Rb2WO2F4 (Cm) / r2SCAN meta-GGA / enthalpy of formation: -2.89 eV/atom